HSE run on wurtzite AlN (P63mc), W on Al's site, charge +2, spin 1/2, about Cs symmetry, nucleus: Al with 4 N at 1.85 to 1.99 Å, 3.05 Å from the atom with the most spin, mean of 2 alike (remark: the isotropic part lacks core polarization) finished: ²⁷Al principal hyperfine constant Aii (smallest in magnitude) = 6.75 MHz, principal ²⁷Al hyperfine coupling of second-largest magnitude = 7.09 MHz, principal ²⁷Al hyperfine coupling of largest magnitude = 8.95 MHz
HSE run on alpha-Al2O3, Co in an interstitial position (Co_i), charge 0, spin 1/2, about C1 symmetry, nucleus: Al with 5 O at 1.83 to 1.99 Å, 2.38 Å from the atom with the most spin (remark: this charge is never the stable one; the isotropic part lacks core polarization) finished: ²⁷Al principal hyperfine constant Aii (smallest in magnitude) = -33.1 MHz, principal ²⁷Al hyperfine coupling of second-largest magnitude = -33.9 MHz, principal ²⁷Al hyperfine coupling of largest magnitude = -35.5 MHz